DFT results

Crystal	Space group	Method	Result
ZnCuNiMn	F-43m, no. 216	r2SCAN	mean Bader charge (Mn) 0.64 e; mean Bader charge (Ni) -0.46 e; mean Bader charge (Cu) -0.31 e; mean Bader charge (Zn) 0.13 e
C24H30Cd2N2O10	P-1, no. 2	r2SCAN+rVV10	volume 8.8 Å³ per atom
Fe12O13	P1, no. 1	r2SCAN+U	elastic constant (C24) 12.8 GPa; elastic constant (C25) 2.3 GPa; elastic constant (C26) -0.5 GPa; elastic constant (C34) -1.4 GPa; elastic constant (C35) 7.0 GPa; elastic constant (C36) 2.2 GPa
PdCo2Sc4	R-3m, no. 166	r2SCAN	elastic constant (C11) 137 GPa; elastic constant (C12) 54.6 GPa; elastic constant (C13) 61.4 GPa; elastic constant (C33) 120 GPa; elastic constant (C44) 55.8 GPa; elastic constant (C14) 19.8 GPa